r²SCAN+rVV10 predicts that Hg3AsSe4Br in No. 186 has a mass density of 7.22 g/cm³, an E_compound − E_competing phases of -6 meV/atom and an atomization energy per atom of 2.25 eV per atom.

r2SCAN gives GaSi3P in No. 31 a conduction-band effective mass of 0.34 m_e.

r²SCAN+rVV10 gives stillwellite-type SrBPO5 an E_f of -3.0 eV per atom.

r2SCAN gives Mg6IrGe2H6 in No. 164 a volume per atom of 14 A^3/atom.

r2SCAN gives CsLiHf2S5 in No. 12 an ε_inf of 5.47.

r²SCAN+rVV10 gives TiNb4Sb2Te2 in No. 12 a computed E_gap of 0.0 eV.

PBEsol with the coupling to phonons gives SrAl3Si in No. 123 a Sommerfeld constant γ of 8.33 mJ/(mol K²).

r2SCAN predicts that CaMg2GaN3 in P63/mmc has an E_f of -0.8 eV per atom.

r2SCAN predicts that ThReBN in No. 129 (remark: the magnetic order is undecided) has a maximum local magnetic moment of 0.24 Bohr magnetons, a magnetization of 0.08 T, a modulus of the electron spin polarization P(E_F) of 8 % and a magnetic energy difference ΔE = E_other − E_FM (lowest-energy other order) of -1 meV per magnetic atom.

isotropic Eliashberg theory in PBEsol predicts that Ni3N in No. 182 has an isotropic Migdal–Eliashberg critical temperature of 0.0 K.

HSE06 gives AgBr in Cmcm a computed E_gap of 1.9 eV. When AgBr (Fm-3m) is measured, the band gap is 2.7 eV (indirect).

r2SCAN gives MgPd4In3 in No. 229 an integrated solar absorptance A_sol of an optically flat surface of 26 %, a localized surface plasmon resonance quality factor −ε_1/ε_2 at 633 nm of 2.47, a power reflection coefficient at 633 nm of 78 %, a light transmittance τ_v of a layer of thickness 10 nm under daylight illumination of 61 % and a ΔR between polarizations at 633 nm of 0 points.

r²SCAN+rVV10 gives NaHg2AlBr6 in No. 1 a mass density of 4.90 g/cm³, an E_compound − E_competing phases of 35 meV/atom and an atomization energy per atom of 2.57 eV per atom.

r2SCAN predicts that LiMg6Ga in Amm2 has a computed E_gap of 0.0 eV.

r2SCAN gives NbWS in P4/nmm an E_f of -0.6 eV per atom.

PBEsol, at 300 K with vibrations predicts that Li2TiWO6 in R3 has a vibrationally corrected PBEsol equilibrium volume at room temperature of 10.14 A^3/atom.